| formula | case | functional | remark | largest forward energy span between any two states of the reaction profile, including desorption [eV] |
|---|---|---|---|---|
| OH-terminated α-quartz SiO2(0001) (geminal silanols, 9.7 OH/nm²) | etch step (*O)SiF3 + HCl(g) + H2O(g) → *OH + H2O(g) + SiClF3(g) (HCl breaking the last Si-O back bond, with H2O as the proton's relay; once the site has reacted with 1 HF), 1.44 nm² cell | HSE06-D3(BJ)//r2SCAN+rVV10 with a ωB97M-V cluster correction | r2SCAN+rVV10 missed its lab check on barriers; a better way to the gas may need less; a proton is already shared or passed in the adsorbed state | 1.62 |